Calculated properties

DFT-LDA predicts that ScYO3 [P6_3/mmc] (remark: doubtful) has a hole mass (harmonic mean over directions) of 1.378 m_e. DFT-LDA gives WTaN [R-3m] (2 + 2 superlattice) a formation energy of -0.7 eV/atom. PBE+D3(BJ) predicts that a sheet of InSe (two layers, turned 180°, Se over a hollow) has an ionization potential of 5.6 eV. vdW-DF2 gives a sheet of CoBr2 (two layers, parallel, Br over a deeper Br) a magnetic moment of 1.0 μB/atom. SevenNet-0 (machine-learned potential) gives Li2CuHgSb2 [P3m1] (1 + 1 superlattice) a volume of 21 Å³/atom. r2SCAN meta-GGA predicts that BiLi2SbS4 [Pmma] (2 + 2 superlattice) has a volume of 21 Å³/atom. In experiments on AlSb (F-43m), the band gap is 1.62 eV (300 K). HSE06 hybrid DFT gives wurtzite AlSb a calculated band gap of 1.5 eV. DFT (PBE) gives ZrTaGe2 [Pmmm] a lattice constant a of 3.801 Å, a lattice constant b of 3.875 Å, a lattice constant c of 4.925 Å, a density of 9.555 g/cm³, a mean distance to the nearest neighbour of 2.714 Å and a mean distance from Ta to its 4 nearest neighbours of 2.714 Å.